Simulation summary

We ran GGA-PBEsol on AlGaTlP₃ [Imm2] and found that its formation energy is -0.2 eV per atom.